Simulation summary

With r2SCAN + Landauer transport, we obtain for the θ-CuAl2 (112)[1-10] symmetric tilt grain boundary with P replacing Cu (solute concentration per unit boundary area: 1.21 nm⁻²) (remark: this method missed its lab check on pure metals' clean boundaries; may include another fault beside the boundary; a lower structure may exist; may not be converged) a solute-induced increase in specific grain boundary resistance of 0.143 fΩ m², an areal resistance of 0.730 fΩ m², a 1 − T̄ (T̄ = mean electron transmission probability) of 42.1 % and a ballistic Landauer conductance per unit area of 0.5760 ×10¹⁵ S/m².
Calculations on the dissociation of adsorbed CH3Br into adsorbed CH3 and Br on Mo(110) with harmonic transition-state theory on optB88-vdW//rev-vdW-DF2 (remark: the same calculation in rev-vdW-DF2 missed its lab check on barriers) yield a log₁₀ of the forward rate constant kf (s⁻¹) at 200 °C of 10.1, a log₁₀ of the forward rate constant kf (s⁻¹) at 300 °C of 10.6, a log₁₀ of the forward rate constant kf (s⁻¹) at 400 °C of 10.9, a log10 of the reverse rate constant in s⁻¹ at 300 °C, per site at unit coverages of -9.5 and a log10 of the reactive sticking coefficient at 300 °C of 0.0.
Calculations on antipolar orthorhombic Pbca HfO2 with a tellurium cation fraction of 3.12% (zero stress, one Hf31TeO64 special quasirandom structure (SQS)) with r2SCAN+rVV10 (remark: not checked against measurements) yield an energy difference from the polar Pca2_1 phase, E − E(Pca2_1) of -14.7 meV per formula unit.
Calculations on nitrogen substituting for oxygen in amorphous indium gallium zinc oxide (In:Ga:Zn = 1:1:4) (O site originally coordinated by three Zn at 1.87, 1.92 and 1.93 Å and one In at 2.24 Å) with HSE06 (relaxed in HSE06) (remark: a learned potential made the glass; not checked against measurements, and a related check on crystals missed; one site in one model) yield an energy of reaction of ½N2 with the oxygen vacancy of charge 0 to give a filled site of charge -1 (Fermi level at the bottom of the conduction band, negative if energetically favourable) of 1.11 eV and an energy of reaction of ½N2 with the oxygen vacancy of charge +2 to give a filled site of charge -1 (Fermi level at the bottom of the conduction band, negative if energetically favourable) of 0.06 eV.
With ωB97M-V//r2SCAN+rVV10, we obtain for dichlorobis(cyclopentadienyl)hafnium adsorbed on β-Si3N4(0001) with mixed OH/NH termination (6.0 and 6.0 groups per nm², respectively) (1.50 nm² supercell) (remark: not checked against measurements; the slab has a lower form) an adsorption energy for molecular (undissociated) adsorption, negative if favourable of -0.90 eV.
With transition-state theory on HSE06-D3(BJ)//r2SCAN+rVV10, we obtain for the reaction Si-H* + Ru(EtCp)2 → Si-Ru(EtCp)* + EtCpH (Ru(EtCp)2 = bis(ethylcyclopentadienyl)ruthenium) at a full inhibitor layer of butylphosphonic acid (bound by BuPO3H2 + H* → PC4H10O3* + H2; 5.1 per nm²) on Si(100)-(2×1), with one H on each dimer atom (1.18 nm² cell, gas at 10 Pa) (remark: not checked against measurements; a surface atom is drawn up, over an unknown barrier; from a constrained structure, not a true saddle; its electronic state is in doubt; other bonds change too; with estimated vibrations) an Arrhenius activation energy for reaction from the adsorbed state (250 °C) of 6.66 eV, a lg(k/s⁻¹) for the reaction starting from the adsorbed state, 250 °C of -52.8 and a log10 of the reactive sticking coefficient at 250 °C of -66.3.
Calculations on the Ga–In pair (neutral atoms, isolated) (lowest electronic state found, classical scattering, repulsive part of the potential, vs. center-of-mass energy) with scalar-relativistic r2SCAN (remark: not checked against measurements) yield a momentum-transfer cross section at 100 eV of 4.46 Å², a momentum-transfer cross section at 300 eV of 2.88 Å², a momentum-transfer cross section at 1000 eV of 1.57 Å² and a momentum-transfer cross section at 3000 eV of 0.829 Å².
With DFT-r2SCAN, we obtain for the jump of one host Si atom into a neighboring Si vacancy in moly disilicide [I4/mmm] (2.63 Å hop along (-0.5, -0.5, -0.17) in fractional coordinates) (remark: not checked against measurements) a forward hop barrier of 0.57 eV.